- Pd2SiGe (Pmc21), 1 + 1 superlattice: r²SCAN average distance from Si to its 8 nearest neighbors 2.624 Å